Computed values

atomic H adsorbed on Mo(110), with half a layer of O in threefold hollows (2×1), coverage 0.89 per nm² / RPBE (remark: not checked against measurements) / electronic adsorption energy ΔE_ads, exothermic negative -2.55 eV / binding energy relative to ½ H2 (negative = more stable than ½ H2) -0.26 eV
SiMe3(NH2) adsorbed on hydroxylated α-Al2O3(0001), with 15.3 bridging OH per nm², coverage 0.73 per nm², intact / HSE06-D3//r²SCAN+rVV10 (remark: not checked against measurements) / electronic adsorption energy ΔE_ads, exothermic negative -0.79 eV
CF4 on Si(110) whose top Si atoms each carry one H, coverage 0.80 per nm², intact / rev-vdW-DF2//r²SCAN+rVV10 (remark: not checked against measurements) / electronic adsorption energy ΔE_ads, exothermic negative -0.12 eV
acetic acid adsorbed on amorphous SiO2 with 4.1 Si-CH3 per nm², coverage 0.69 per nm², intact / RPA+rSE@PBEsol//r²SCAN+rVV10 (remark: not checked against measurements; one small patch, and a learned potential made the glass; at best metastable, as a reacted form is lower in r2SCAN+rVV10) / electronic adsorption energy ΔE_ads, exothermic negative -0.56 eV
SiMe3(OEt) adsorbed on bare Co(0001), coverage 0.68 per nm², intact / vdW-DF2 (remark: the same calculation in r2SCAN+rVV10 missed its lab check) / electronic adsorption energy ΔE_ads, exothermic negative -0.53 eV
AsH3 adsorbed on β-Si3N4(0001) with 6.0 OH and 6.0 NH per nm², coverage 0.67 per nm², intact / rev-vdW-DF2//r²SCAN+rVV10 (remark: not checked against measurements; the surface is metastable, as it has a lower form) / electronic adsorption energy ΔE_ads, exothermic negative -0.24 eV
aniline adsorbed on bare bixbyite Y2O3(111), coverage 0.52 per nm², intact / ωB97M-V//r²SCAN+rVV10 / electronic adsorption energy ΔE_ads, exothermic negative -1.88 eV
SiBrCl3 adsorbed on Si-terminated ZrSi2(021) (axes c < a < b) / r²SCAN+rVV10//rev-vdW-DF2 (remark: the same calculation in rev-vdW-DF2 missed its lab check) / adsorbate binding energy (negative = attractive) -0.42 eV / E_form using HCl, SiH4, HBr and H2 gases as references -3.68 eV
CO/monoclinic HfO2(-111) adsorption system, bare surface, coverage 0.76 per nm², intact / ωB97M-V//r²SCAN+rVV10 / electronic adsorption energy ΔE_ads, exothermic negative -0.54 eV
Co(MeCp)2 adsorbed on bare Cu(111), coverage 1.14 per nm², intact / rev-vdW-DF2 (remark: the same calculation in r2SCAN+rVV10 missed its lab check) / electronic adsorption energy ΔE_ads, exothermic negative -1.23 eV
CpH adsorbed on Si-terminated Mo3Si(110) / r²SCAN+rVV10//rev-vdW-DF2 (remark: the same calculation in rev-vdW-DF2 missed its lab check) / adsorbate binding energy (negative = attractive) -1.42 eV / E_form using CH4 gas and H2 gas as references 5.35 eV
TiCl4 adsorbed on fluorinated rutile GeO2(110), with 5.6 terminal F and 5.6 bridging F per nm², coverage 0.93 per nm², intact / r²SCAN+rVV10 in VASP (remark: not checked against measurements; depends on the slab's thickness) / electronic adsorption energy ΔE_ads, exothermic negative -0.41 eV